{"formula": "bare Ru(0001)", "case": "reaction PhPO3H2 → C6H6O3P* + H* (by C-H scission; PhPO3H2 = phenylphosphonic acid), 1.01 nm² cell", "xc": "r2SCAN+rVV10", "remark": "this method missed its lab check on barriers", "reaction barrier from the adsorbed state [eV]": 0.82, "ETS relative to the separated reactants [eV]": -3.03}
{"formula": "AlN(10-10) with full NH2 coverage of the surface Al sites and full H coverage of the surface N sites (one per site)", "case": "reaction N-H* + AlEt3 → N-AlEt2* + C2H6 (first ligand exchange), surface supercell of 0.93 nm²", "xc": "r2SCAN+rVV10", "remark": "this method missed its lab check on barriers", "energy barrier measured from the adsorbed state [eV]": 1.06, "ETS relative to separated reactants [eV]": -0.57, "reverse reaction barrier relative to the adsorbed product state [eV]": 2.06}
{"formula": "hydroxylated monoclinic HfO2(-111), with 2.3 terminal OH and 2.3 bridging OH per nm²", "case": "reaction O-H* + SiMe2(NMe2)2 → O-SiMe2(NMe2)* + HNMe2 (first ligand exchange), 1.31 nm² cell", "xc": "RPBE//r2SCAN+rVV10", "remark": "r2SCAN+rVV10 missed its lab check on barriers; a higher saddle may lie on the way; a lower path may exist; the barrier may be largely the molecule's release from another site", "energy barrier measured from the adsorbed state [eV]": 0.47, "ETS relative to separated reactants [eV]": 1.24, "max(Ej − Ei) over all states i and later states j of the reaction path, including the desorbed state [eV]": 1.29}
{"formula": "alpha-cristobalite SiO2 (101) surface, single silanol coverage 4.9 /nm²", "case": "reaction OH* + MeSO3H → O3SMe* + H2O (surface group's replacement), surface supercell of 1.63 nm²", "xc": "ωB97M-V//r2SCAN+rVV10 with a CCSD(T) cluster correction", "remark": "not checked against measurements", "energy barrier measured from the adsorbed state [eV]": 0.91, "ETS relative to separated reactants [eV]": -0.08, "reverse reaction barrier relative to the adsorbed product state [eV]": 0.76}
{"formula": "amorphous Si3N4 with surface densities of 4.3 NH2 and 4.3 NH per nm²", "case": "reaction N-H* + IMe → N* and (IMe·H)* (IMe = 1,3-dimethylimidazol-2-ylidene), supercell area of 1.16 nm²", "xc": "optB88-vdW//r2SCAN+rVV10", "remark": "r2SCAN+rVV10 missed its lab check on barriers; its edge-sharing tetrahedra may be unusually reactive; one patch of a glass that a learned potential made; the slab has a lower form", "reaction barrier from the adsorbed state [eV]": 0.46, "ETS relative to the separated reactants [eV]": -0.61}
{"formula": "otherwise H-covered Si(001)-2×1, with one Ge atom in the nearest like top site that isn't bonded to the site", "case": "reaction SiH2Cl2(g) → SiH2Cl* + Cl* (dissociative adsorption) at the two atoms of one dimer (bare Si and bare Si), 2.36 nm² cell", "xc": "RPBE//r2SCAN+rVV10", "remark": "r2SCAN+rVV10 missed its lab check on barriers", "energy barrier measured from the adsorbed state [eV]": 0.07, "ETS relative to separated reactants [eV]": 0.19, "reverse activation energy [eV]": 1.81, "overall barrier height, largest energy difference between any state and a later, higher one [eV]": 0.19}
{"formula": "bare W(110)", "case": "reaction C4H7O* + H2O → butanal + OH* at a full inhibitor layer of butanal (bound by butanal → C4H7O* + ½ H2; 4.0 per nm²), 1.48 nm² cell", "xc": "r2SCAN+rVV10", "remark": "this method missed its lab check on layers' densities and losses; a higher saddle may lie on the way", "reaction barrier from the adsorbed state [eV]": 1.45, "ETS relative to the separated reactants [eV]": 0.64}
{"formula": "dimer-reconstructed Si(100)-(2×1) surface with each dimer atom capped by one H", "case": "etch step (*O)(*Si)(*SiH)SiF + HF(g) → (*O)(*Si)SiF2 + *SiH2 (HF breaking the Si-Si dimer bond; O inserted in one of its back bonds), cell area 1.18 nm²", "xc": "rev-vdW-DF2//r2SCAN+rVV10", "remark": "r2SCAN+rVV10 missed its lab check on barriers", "energy barrier from the adsorbed state [eV]": 1.42, "transition state energy with respect to the separated reactants [eV]": 1.10, "reverse activation energy [eV]": 2.83}
{"formula": "otherwise H-terminated 4H-SiC(0001) with bilayer steps", "case": "reaction C2H5* → H* + C2H4(g) (β-hydride elimination; the group's β H atom goes to the C atom that bore the alkyl) at two neighbouring atoms of a step's edge (C-C2H5 and C-H), surface supercell of 2.62 nm²", "xc": "ωB97M-V//r2SCAN+rVV10", "remark": "not checked against measurements; a lower path may exist", "reaction barrier [eV]": 3.78, "reverse reaction barrier relative to the adsorbed product state [eV]": 3.52}
{"formula": "a-SiCN:H (39 at.% H, Si36N22C28H54)", "case": "reaction Si-CH3 + H2 → Si-H + CH4 of one molecule with one Si-CH3 bond, at the bond with the most stable TS found", "xc": "r2SCAN on r2SCAN+rVV10 geometries", "remark": "barely checked against measurements; the glass is a bond-switching model; probably about 0.2 eV too low, to judge by coupled cluster on molecules", "activation energy relative to the molecule's lowest-energy state next to the bond [eV]": 2.66}
{"formula": "adsorbate-free Pt(111)", "case": "reaction SiMe3(NMe2) → SiMe3* + NMe2* (dissociative adsorption), surface supercell of 1.07 nm²", "xc": "rev-vdW-DF2//r2SCAN+rVV10", "remark": "r2SCAN+rVV10 missed its lab check on barriers; its electronic state is in doubt", "energy barrier measured from the adsorbed state [eV]": 0.97, "ETS relative to separated reactants [eV]": -0.23, "reverse activation energy [eV]": 0.75, "overall barrier height, largest energy difference between any state and a later, higher one [eV]": 0.97}
{"formula": "adsorbate-free GaN(10-10)", "case": "reaction MoO2Cl2 → MoO2Cl* + Cl* (dissociative adsorption), surface supercell of 0.99 nm²", "xc": "HSE06-D3(BJ)//r2SCAN+rVV10", "remark": "r2SCAN+rVV10 missed its lab check on barriers; a higher saddle may lie on the way; the saddle covers only a later part of the step; the saddle may be that of another motion", "Ea from the start of the path [eV]": 0.50, "ETS relative to separated reactants [eV]": -3.36, "reverse activation energy [eV]": 0.32}
{"formula": "amorphous Al2O3 with 7.2×10¹⁴ OH/cm²", "case": "reaction O-H* + Mo(NtBu)2(NMe2)2 → O-Mo(NtBu)2(NMe2)* + HNMe2 (Mo(NtBu)2(NMe2)2 = bis(tert-butylimido)bis(dimethylamido)molybdenum) at a full inhibitor layer of bis(dimethylamino)dimethylsilane (bound by SiMe2(NMe2)2 + H* → SiC4H12N* + C2H7N; 1.8 per nm²), supercell area of 1.11 nm²", "xc": "ωB97M-V//r2SCAN+rVV10", "remark": "not checked against measurements; an unconfirmed saddle; crowded by its periodic images; one patch of a glass that a learned potential made; the slab has a lower form", "reaction barrier from the adsorbed state [eV]": 1.15}
{"formula": "fluorine-passivated β-Ga2O3(010) with 11.6 fluorine atoms per nm²", "case": "ligand transfer F* + SiHCl(CH3)2 → H* + SiFCl(CH3)2, which hands H to a top Ga atom (originally bonded to 3 F and 2 O), cell area 1.37 nm²", "xc": "rev-vdW-DF2//r2SCAN+rVV10", "remark": "r2SCAN+rVV10 missed its lab check on barriers; the surface is metastable, as it has a lower form", "energy barrier from the adsorbed state [eV]": 0.49, "transition state energy with respect to the separated reactants [eV]": -0.37, "activation energy of the reverse reaction, measured from the adsorbed products [eV]": 0.98, "largest cumulative energy rise from any state to a later one on the reaction and desorption pathway [eV]": 0.74}
{"formula": "otherwise clean Si(001)-2×1 in which one As atom replaces the first atom's dimer partner", "case": "reaction H* + H* → H2(g) (recombinative desorption) at neighbouring atoms of two dimers in one row (Si-H and Si-H), surface supercell of 2.36 nm²", "xc": "HSE06-D3(BJ)//r2SCAN+rVV10", "remark": "r2SCAN+rVV10 missed its lab check on barriers; a bare dimer is flat rather than buckled in some state", "reaction barrier [eV]": 2.23, "reverse reaction barrier relative to the adsorbed product state [eV]": 0.08}